Simulation summary

Calculations on ScPd on 3C-SiC(110) with r²SCAN with HSE06 band edges (remark: this method failed its lab check) yield an n-SBH of 1.13 eV and a p-SBH of 1.09 eV.
Calculations on zircon-type HfSiO₄(100) covered by trigonal Ag₂F(011̄1) with r²SCAN+rVV10 with HSE06 band edges (remark: this method failed a lab check: a barrier's change between two metals on one substrate) yield an n-SBH of 3.60 eV and a p-SBH of 3.69 eV.
With r²SCAN with HSE06 band edges, we obtain for TiSi2 on Si(001), with segregated P (remark: this method failed its lab check) an n-SBH of 0.33 eV and a p-SBH of 0.79 eV.
Calculations on a ZrGa₂ contact on InAs(110) with r²SCAN with HSE06 band edges (remark: this method failed its lab check) yield an n-SBH of -0.55 eV and a p-SBH of 0.80 eV.
Calculations on cubic ZnFe₂O₄(110) covered by fcc Co(110) with r²SCAN+rVV10 with HSE06 band edges (remark: this method failed a lab check: a barrier's change between two metals on one substrate) yield an n-SBH of 0.88 eV and a p-SBH of 2.01 eV.
Calculations on a Tl contact on ZnO(0001̄) with r²SCAN with HSE06 band edges (remark: this method failed its lab check) yield an n-SBH of 0.84 eV and a p-SBH of 1.66 eV.
With r²SCAN+rVV10 with HSE06 band edges, we obtain for orthorhombic Si₂N₂O(110) covered by orthorhombic NiGe(011) (remark: this method failed a lab check: a barrier's change between two metals on one substrate) an n-SBH of 4.06 eV and a p-SBH of 2.60 eV.
With r²SCAN with HSE06 band edges, we obtain for a LaPd₅ contact on InGaP₂(001) (remark: this method failed its lab check) an n-SBH of 0.90 eV and a p-SBH of 0.84 eV.
With r²SCAN with HSE06 band edges, we obtain for a TiSi₂ contact on Si(100), with Sn segregation (remark: this method failed its lab check) an n-SBH of 0.43 eV and a p-SBH of 0.69 eV.
Calculations on trigonal Ge₂Sb₂Te₅(0001) covered by hexagonal La(0001) with r²SCAN+rVV10 with HSE06 band edges (remark: this method failed a lab check: a barrier's change between two metals on one substrate) yield an n-SBH of 0.14 eV and a p-SBH of 0.19 eV.
Calculations on the amorphous SiZnO₃–InGaAs₂ interface with r²SCAN with hybrid band edges (remark: a learned potential made the glass; this method failed its lab check) yield a conduction band offset (CBO, barrier for electrons) of 2.108 eV and a valence band offset (VBO, barrier for holes) of 3.777 eV.
With HSE06, we obtain for Sb substituting for Ge at the NiGe(001)/Ge(001) interface (2D concentration of 1.03×10¹⁴ atoms per cm²) (remark: the Fermi level reaches a band edge; an idealized interface; the same calculation in r2SCAN failed its lab check) an n-type Schottky barrier height of 0.71 eV and a barrier height for hole injection from the contact of 0.03 eV.
Calculations on Ir(111) on BaF2(110) (fluorite structure) with r²SCAN+rVV10 with HSE06 band edges yield an n-SBH of 4.35 eV.
With r²SCAN+rVV10 with HSE06 band edges, we obtain for Pm-3m BaMoO3(111) on P3121 AlAsO4(0001) (remark: this method failed a lab check: a barrier's change between two metals on one substrate) an n-SBH of 0.60 eV and a p-SBH of 5.63 eV.
With r²SCAN+rVV10 with HSE06 band edges, we obtain for hexagonal WS₂(0001) covered by pyrite-type CuS₂(110) (remark: this method failed a lab check: a barrier's change between two metals on one substrate) an n-SBH of 1.36 eV and a p-SBH of 0.15 eV.
Calculations on Gd3Si5 on diamond(111) with r²SCAN with HSE06 band edges (remark: this method failed its lab check; 4f levels left out) yield an n-SBH of 4.01 eV and a p-SBH of 1.29 eV.
With r²SCAN+rVV10 with HSE06 band edges, we obtain for Fm-3m ScB12(110) on P21/c Mg3P2O8(011) (remark: this method failed a lab check: a barrier's change between two metals on one substrate) an n-SBH of 2.56 eV and a p-SBH of 4.68 eV.
Calculations on tetragonal BaSrTi₂O₆(110) [perovskite (100)] covered by L21 Co₂FeAl(100) with r²SCAN+rVV10 with HSE06 band edges (remark: this method failed a lab check: a barrier's change between two metals on one substrate) yield an n-SBH of 0.59 eV and a p-SBH of 2.71 eV.
With r²SCAN+rVV10 with HSE06 band edges, we obtain for monolayer SnS supported on TiN(100) (remark: this method failed a lab check: a barrier's change between two contacts, against spectra) an n-SBH of 0.248 eV and a p-SBH of 1.89 eV.
Calculations on a Cd contact on BAs(001) with r²SCAN with HSE06 band edges (remark: this method failed a lab check: a barrier's change between two contacts on one III–V crystal; this method failed a lab check: a barrier's change between two nitrides or other such compounds on Si or Ge) yield an n-SBH of 1.62 eV and a p-SBH of 0.15 eV.
With r²SCAN+rVV10 with HSE06 band edges, we obtain for rhombohedral ZnPtF₆(112̄0) covered by orthorhombic YGe₃(010) (remark: this method failed a lab check: a barrier's change between two metals on one substrate) an n-SBH of 0.59 eV and a p-SBH of 3.68 eV.
Calculations on Zr2Ni on 3C-SiC(001) with r²SCAN with HSE06 band edges (remark: this method failed its lab check) yield an n-SBH of 0.48 eV and a p-SBH of 1.74 eV.
Calculations on CoAs on GaN(000-1) with r²SCAN with HSE06 band edges (remark: this method failed its lab check) yield an n-SBH of 1.08 eV and a p-SBH of 2.07 eV.
With r²SCAN with HSE06 band edges, we obtain for a CaSi contact on AlGaN₂(0001̄) (remark: this method failed its lab check) an n-SBH of 2.12 eV and a p-SBH of 2.07 eV.